With TASK on r²SCAN geometries, we obtain for InAlP2 (space group P-4m2) with 12.5% of the Al atoms replaced by Cd (1.4×10²¹ cm⁻³) (long-range-ordered alloy, regularly spaced neutral dopants, constrained to the pristine r2SCAN cell, no SO coupling) (remark: the same calculation in HSE06 missed its lab check) a hole effective mass from the plasma frequency (undoped host in jellium, same p) of 0.684 m_0 and an unscreened Drude plasma frequency of the pure host with equivalent jellium-compensated hole doping of 1.66 eV. With DD-r²SCAN, we obtain for a complex of a missing O atom and O-site N in monoclinic Ga2O3 (4-fold Ga-coordinated O site (mean distance 2.01 Å) and 4-fold Ga-coordinated O site (mean distance 2.01 Å), total magnetic moment 1 μB for q = +2 and 0 μB for q = +1, metastable configuration for q = +2) (remark: such values missed their lab check) a classical (Franck-Condon) emission energy for radiative electron capture at charge +2 of 1.98 eV and an E_abs for electron photoemission to the conduction band from q = +1 (vertical) of 5.19 eV. With binary-encounter-Bethe (BEB) theory on G0W0 levels//ωB97X-D3(BJ), we obtain for gaseous AuMe(PF3) (name: methyl(trifluorophosphine)gold) (remark: not checked against measurements) a total electron-impact ionization cross section Q_ion(10 eV) of 0.0914 Å², a total electron-impact ionization cross section Q_ion(12 eV) of 0.593 Å², a total electron-impact ionization cross section Q_ion(15 eV) of 2.17 Å², a total electron-impact ionization cross section Q_ion(20 eV) of 5.03 Å², a total electron-impact ionization cross section Q_ion(30 eV) of 9.79 Å² and a total electron-impact ionization cross section Q_ion(50 eV) of 14.0 Å². With PBE0-D3(BJ)//ωB97X-D3(BJ), we obtain for the gas-phase ligand-exchange reaction WH2Cl4 + SiH4 → WH3Cl3 + SiH3Cl (remark: not checked against measurements; a lower saddle may exist) an enthalpy of the singlet transition state relative to the separated reactants at 298 K of 18.5 kJ mol⁻¹. Calculations on the band of the skeletal bend at CH bonded to two C and N (mixed with the skeletal bend at N bonded to two C and Ru; rock of CH3 bonded to C; the 3rd highest in wavenumber of 3 such; one mode per cell) at the reacting site after the step SiH3(NiPr2) → SiH3* + NiPr2* on clean Ru(0001) (A_cell = 1.0 nm²) with r²SCAN+rVV10 (remark: not checked against measurements; the product may have lower forms) yield an infrared band strength per cell for out-of-plane polarisation of 0.0 km/mol. With harmonic transition-state theory on optB88-vdW//rev-vdW-DF2, we obtain for the reaction Cu(P(CH3)3)(Cp)* → Cu(cyclo[CCHCHCHCH])(P(CH3)3)* + H* on Al-terminated θ-CuAl2(001) precovered with 3.3 (Cp) per nm² (lateral cell area: 1.83 nm²) (remark: the same calculation in rev-vdW-DF2 missed its lab check on clean surfaces' barriers; the surface itself rearranges; the layer rearranges into a higher form than its reference, and a lower one may exist; the search may have missed a lower arrangement of the layer; may be too fast, as any rise to the separated fragments isn't counted) a log10 of the forward rate constant in s⁻¹ at 200 °C of 2.9, a log10 of the forward rate constant in s⁻¹ at 300 °C of 4.4 and a log10 of the forward rate constant in s⁻¹ at 400 °C of 5.4. With HSE06 hybrid DFT, we obtain for an O vacancy with added S near the interface of amorphous La2O3 on amorphous SiO2 (1.8 Å into the amorphous La2O3 from interface 1) (remark: one site in one model; the defect moves or rebonds away from this site; its depth differs with its charge; this method missed its lab check) an isotropic 33S hyperfine splitting constant of the atom bearing the most spin density, in the +3 charge state of 6.5 MHz. With r2SCAN meta-GGA, we obtain for Zn at the Σ3 symmetric tilt boundary with (112) boundary plane and [1-10] tilt axis in fcc Rh (solute in its most stable interstitial site, area per solute 0.71 nm²) (remark: this method missed its lab check) a dopant or impurity segregation energy, bulk Rh substitutional site as zero (negative if trapped) of 1.80 eV. With HSE06 hybrid DFT, we obtain for an interstitial N atom in cubic CaF2 (most stable configuration on the diffusion path) (remark: a rival form or path lies close; not checked against measurements) a defect relaxation volume in charge state -1 at EF = E_VBM of 14.2 Å^3 and a ΔV_rel (q = -1, EF = EC) of 2.0 Å^3. Calculations on a Hf atom (bonded to 6 O at 2.06 to 2.23 Å; 1.9 Å from the defect's centre; 1.5 Å into the monoclinic HfO2 from the interface) at an O vacancy (charge +1; spin moment 1 μB; 0.7 Å into the monoclinic HfO2 from the interface) in a stack of amorphous SiO2 with a monoclinic HfO2(001) overlayer with r²SCAN ΔSCF on HSE06 geometries (remark: atoms' shifts narrowly missed their lab check; one small model of the interface; the mean of any spin-split line; includes a move of the unpaired electrons, which photoemission may not show; the frozen core made Hf's shifts 21% too large in test molecules) yield a Hf 4f core-level shift relative to the mean binding energy inside the defect-free monoclinic HfO2 of 0.27 eV. Calculations on an O atom (bonded to 1 In and 2 Ga; to 1 In, 2 Ga and 1 Zn without the defect; 3.34 Å from the defect) at interstitial H (charge -1; as a hydroxyl; nearest metals In at 2.6 Å, In at 2.7 Å, In at 2.7 Å, In at 2.8 Å and In at 2.9 Å) in amorphous In-Ga-Zn oxide (In:Ga:Zn = 2:3:1) with LAK on r²SCAN geometries (remark: such values missed their lab check; a learned potential made the glass; it may ionize in a larger cell; metals trap two of the electrons, and in HSE06 such forms are almost never as stable as charge +1; includes a lasting rearrangement of the glass) yield a ¹⁷O quadrupole coupling C_Q (eQV_zz/h) of 4.60 MHz. With binary-encounter-Bethe (BEB) theory on G0W0 levels//ωB97X-D3(BJ), we obtain for gaseous AlCpH (name: (cyclopentadienyl)hydridoaluminium) (remark: this method missed its lab check) a total electron ionization (EI) cross-section maximum of 15.9 Å². With r2SCAN meta-GGA, we obtain for a complex of an interstitial H atom and Cu-site Na in cuprite Cu2O (charge +1, C1 symmetry, local vibrational mode: the 4th highest of 6, mostly of atoms other than the defect's H, in a phonon gap) (remark: its lab check passed, but had no case like this; the structure may be metastable in r2SCAN) a change in harmonic wavenumber upon deuteration at the defect's H site of -13.8 cm^-1, a harmonic H/D frequency ratio with the defect's H replaced by D of 1.031 and a ¹⁶O → ¹⁸O isotope shift of the harmonic frequency for an O atom 0.98 Å from the defect H atom of -17.8 cm^-1. Calculations on a Zn atom (bonded to 4 O; 3.94 Å from the defect) at an O vacancy holding one H (charge +1; as H on metal; the missing O was bonded to 1 In, 1 Ga and 1 Zn; nearest metals Ga at 1.7 Å, Zn at 1.8 Å, In at 2.3 Å, Zn at 3.4 Å and In at 3.5 Å) in In-Ga-Zn oxide (amorphous, 5:1:3 metal atomic ratio) with r2SCAN meta-GGA (remark: such values missed their lab check; a learned potential made the glass) yield a ⁶⁷Zn quadrupole coupling constant (C_Q) of -22.1 MHz and an electric field gradient asymmetry parameter of 0.74. Calculations on the reaction O-H* + O-SiH2(NEt2)* → (O)2SiH2* + HNEt2 (later ligand exchange; following O-H* + SiH2(NEt2)2 → O-SiH2(NEt2)* + HNEt2; the grafted Si is bonded to one O of the surface) on hydroxylated m-HfO2(-111) slab carrying 2.3 terminal OH and 2.3 bridging OH groups per square nanometre (lateral cell size 1.31 nm²) with transition-state theory on RPBE//r²SCAN+rVV10 (remark: r2SCAN+rVV10 missed its lab check on barriers; other bonds change too) yield a barrier-crossing rate constant at 100 °C expressed as log10(k/s⁻¹) of 6.1, a barrier-crossing rate constant at 200 °C expressed as log10(k/s⁻¹) of 7.5, a barrier-crossing rate constant at 300 °C expressed as log10(k/s⁻¹) of 8.5 and a barrier-crossing rate constant at 400 °C expressed as log10(k/s⁻¹) of 9.1. Calculations on Sr on La's site in rhombohedral LaAlO3 (space group R-3c) (in its lowest form at each charge) with HSE06 hybrid DFT (remark: rough, as the host's stress is far from linear; not checked against measurements) yield a pressure coefficient of the energy separation from the VBM up to the (0/-1) level of -2 meV/GPa and a ∂(E_CBM − ε(0/-1))/∂P of -7 meV/GPa. Calculations on the reaction Si-H + H2S → Si-SH + H2 of one molecule with one Si-H bond in hydrogenated amorphous silicon carbide (SiC:H) with 42% H (modelled as Si40C44H60) (at one 1.5 Å bond picked for a low transition state, with the attacked Si bonded to 1 H and 3 C, and the leaving H to 1 Si) with r²SCAN on r²SCAN+rVV10 geometries (remark: not checked against measurements; the glass is a bond-switching model) yield an E(pre-reaction complex) − E(empty glass) − E(free molecule) of 0.30 eV. With r²SCAN+rVV10, we obtain for Ru at the coincidence interface of Ir(111) with two sheets of graphene (lowest-energy site, 1 solute per 0.83 nm², 13:16 surface-cell match, 13.9° rotation, graphene strained -0.5% and -0.5%) (remark: an idealized interface, with no sites tried inside the graphene) a nearest Ir neighbour distance from the Ru solute of 2.65 angstrom, a Bader charge of the ruthenium solute of 0.44 e, a Hirshfeld spin moment of the Ru solute of 0.00 Bohr magnetons and a Ru solute Voronoi volume of 13.7 Å^3. With r2SCAN meta-GGA, we obtain for cubic CuI (space group F-43m) (tensile loading in the [110] direction, uniaxial stress state) a transverse strain ε⊥ orthogonal to [001] and the load under an applied tensile strain of 1% of 0.1 %, a transverse strain ε⊥ orthogonal to [001] and the load under an applied tensile strain of 2.5% of 0.1 %, a transverse strain ε⊥ orthogonal to [001] and the load under an applied tensile strain of 5% of 0.3 %, a transverse strain ε⊥ orthogonal to [001] and the load under an applied tensile strain of 7.5% of 0.6 %, a transverse strain ε⊥ orthogonal to [001] and the load under an applied tensile strain of 10% of 0.9 % and a transverse strain ε⊥ orthogonal to [001] and the load under an applied tensile strain of 12.5% of 1.3 %. Calculations on a complex of Al-site Sc and Al-site Ca in AlN (charge 0, spin 1/2, about C1 symmetry, nucleus: Ca with 4 N at 2.18 to 2.23 Å, part of the defect, 2.23 Å from the atom with the most spin) with HSE06 hybrid DFT (remark: the isotropic part lacks core polarization) yield a ⁴³Ca principal hyperfine constant A1 (smallest in magnitude) of -5.82 MHz, an intermediate-magnitude principal value of the ⁴³Ca hyperfine tensor of -5.92 MHz and a ⁴³Ca principal hyperfine constant A3 (largest in magnitude) of -30.2 MHz. Calculations on a complex of a substitutional S atom and a substitutional B atom in Ge (at the measured lattice, charge 0, spin 1/2, about Cs symmetry, nucleus: Ge with 4 Ge at 2.44 to 2.45 Å, 6.1 Å from the atom with the most spin) with PBEsol on HSE06 geometries (remark: the isotropic part lacks core polarization) yield an isotropic hyperfine coupling A_iso of the ⁷³Ge nucleus of -10.8 MHz and a ⁷³Ge dipolar hyperfine constant T (A∥ = a_iso + 2T) of -1.02 MHz. With r²SCAN+rVV10, we obtain for the band of the antisymmetric N-H stretch of NH2 bonded to Hf (2 modes per cell) at the reacting site after the step N-Hf(NH2)(NMe2)2* + NH3 → N-Hf(NH2)2(NMe2)* + HNMe2 (earlier: Hf(NMe2)4 binds at N-H and loses NMe2 as HNMe2, then NH3 replaces the grafted group's NMe2 with NH2, releasing HNMe2) on β-Si3N4(0001) surface terminated with 6.0 NH2 and 6.0 NH per nm² (A_cell = 1.5 nm²) (remark: the product may have lower forms) a mean length of the bonds involved in the stretch of 1.012 angstrom and a Cartesian force constant of the bonded pair projected onto the bond axis of 41.7 eV/Å². With r2SCAN meta-GGA, we obtain for a complex of a missing Si atom and Ge-site B in zinc blende SiGe (space group F-43m) (an ordered alloy, charge 0, C3v symmetry, local vibrational mode: the 3rd highest of 3, 2-fold degenerate, in a phonon gap) (remark: its lab check passed, but had no case like this; a nearby empty level may soften the modes too much; may depend on the cell's size and k-points) a harmonic vibrational frequency shift on substituting ¹⁰B for the defect's ¹¹B of 1.4 cm^-1. Calculations on H_i near the HfO2/GaAs(001) interface with Ga termination (5.4 Å into the GaAs from interface 2, the lower cation-terminated (001) face of GaAs against HfO2, bonded to 1 As + 1 Ga at charge +1, bonded to 1 Ga at charge -1) with HSE06 hybrid DFT (remark: one site in one model; its depth differs with its charge) yield a spin-only total magnetic moment of the supercell, charge state -1 of 0.00 Bohr magnetons, a length of the shortest bond formed by the H atom, with Ga, charge state -1 of 1.662 angstrom and an intrinsic atomic orbital (IAO) partial charge of H in charge state -1 of -0.19 e. With r2SCAN meta-GGA, we obtain for the 12 O atoms (those within 4 Å of the defect) at interstitial H (charge -1; as H on metal; nearest metals In at 1.7 Å, In at 1.8 Å, In at 2.7 Å, Zn at 3.4 Å and Zn at 3.6 Å) in amorphous In-Zn oxide (In:Zn = 5:1) (remark: not checked against measurements; a learned potential made the glass; usually not the lowest form at this charge; without the cell's charged background, about 0.2 eV higher per unit of positive charge) an average initial-state O 1s BE shift vs. the same atoms in the defect-free cell of -0.17 eV. Calculations on a complex of B-site C and B-site C in c-BN (charge +1, spin 1/2, about Cs symmetry, nucleus: B with 4 N at 1.55 to 1.57 Å, 2.35 Å from the atom with the most spin, mean of 2 alike) with HSE06 hybrid DFT yield a CQ(¹¹B) of 0.40 MHz, an asymmetry parameter η of 0.39, a Voronoi spin population of the atom of 0.020 electrons, a s-orbital spin population in the atom's PAW sphere of 0.004 electrons and a p-orbital spin population in the atom's PAW sphere of 0.007 electrons. With r²SCAN+rVV10, we obtain for the etch step (*Si)2(*SiF)SiF + F2(g) → (*Si)(*SiF)SiF2 + *SiF (F2 breaking the Si-Si back bond; doped with P; P in place of a subsurface Si, two bonds from the site) on Si(100)-(2×1), with one F on each dimer atom (1.18 nm² cell) (remark: a state is metallic, and so sensitive to the k-mesh; for very heavy doping, and the dopant's effect is uncertain by about 0.1 eV) a ZPE correction to the reaction energy (separated reactants → product) of 0.07 eV. With PBEsol ΔSCF on r²SCAN geometries, we obtain for a complex of an interstitial F atom and C-site S in 4H-SiC (4H polytype, charge +1, on the C site with 4 Si at 1.88 to 1.90 Å, atom: F with 3 Si at 1.91 to 1.93 Å, 1 S at 2.23 Å and 5 C at 2.29 to 2.35 Å, part of the defect) (remark: such values missed their lab check, which had only other elements) a F 1s core-level shift with respect to F_C in the +1 charge state of -1.90 eV. With r2SCAN meta-GGA, we obtain for Hf migration along the coincidence-lattice interface of Cu(111) with Si-terminated 3C-SiC(111) (domain-matched at 13:9 surface unit cells, 13.9° twist, SiC carrying strains of -1.4% and -1.4%) (remark: this method missed its lab check; an idealized interface) an activation energy for diffusion along [-101] (including any defect formation energy) of 2.01 eV, an activation energy for diffusion along [1-21] (including any defect formation energy) of 2.01 eV, an activation energy difference relative to bulk diffusion, along the easiest direction of 0.36 eV and a lowest grain-boundary diffusion activation energy relative to bulk, including the segregation energy of -0.57 eV. Calculations on Mo_Si near the amorphous SiO2/MoS2 monolayer heterointerface (4-coordinated site (all O) in amorphous SiO2, 3.1 Å away from interface 2) with HSE06+D3(BJ) (remark: one site in one model) yield a spin-only total magnetic moment of the supercell, charge state +1 of 1 Bohr magnetons, a length of the shortest bond formed by the Mo atom, with O, charge state +1 of 1.822 angstrom, an intrinsic atomic orbital (IAO) partial charge of Mo in charge state +1 of 1.86 e and a largest atomic Hirshfeld spin population, on Mo, charge state +1 of 0.78 Bohr magnetons. With RPBE//r²SCAN+rVV10, we obtain for the reaction O-H* + ZnEt2 → O-ZnEt* + C2H6 (first ligand exchange) on GaAs(110), outermost Ga atoms each bonded to one OH, outermost As atoms each bonded to one H (lateral cell area of 1.35 nm²) (remark: not checked against measurements) a precursor-state adsorption energy before reaction (negative = bound) of 0.39 eV, an energy of reaction between isolated reactants and isolated products of -0.70 eV, a reaction energy excluding product desorption (separated reactants to adsorbed products) of -0.53 eV and an energy cost of desorbing the gaseous product from the surface of -0.17 eV. Calculations on Si-site Co in sinoite (Si2N2O) (M_tot = 4 μ_B at q = -1, M_tot = 3 μ_B at q = -2) with r2SCAN meta-GGA (remark: this method missed its lab check) yield a (-/2-) thermodynamic transition level above the valence band edge of 3.19 eV and a (-/2-) thermodynamic transition level below the conduction band edge of 2.44 eV.